## 4H-SiC (P63mc), B on C's site next to Sc on Si's site, 4H polytype, charge -1, spin 1/2, on the hexagonal site of C and the quasi-cubic site of Si, about Cs symmetry, nucleus: Si with 4 C at 1.88 to 1.89 Å, 3.28 Å from the atom with the most spin
HSE results
remark: the isotropic part lacks core polarization
²⁹Si isotropic hyperfine coupling constant: -14.0 MHz
A_dip(²⁹Si) (A∥ = A_iso + 2A_dip): -0.77 MHz

## diamond cubic Si (Fd-3m), As on Si's site next to Se on Si's site, charge 0, spin 1/2, about C3v symmetry, nucleus: Si with 4 Si at 2.36 Å, 4.46 Å from the atom with the most spin, mean of 3 alike
r2SCAN on HSE06 geometries results
remark: probably depends on the cell's size; the isotropic part lacks core polarization
²⁹Si isotropic hyperfine coupling constant: -12.9 MHz
A_dip(²⁹Si) (A∥ = A_iso + 2A_dip): 0.09 MHz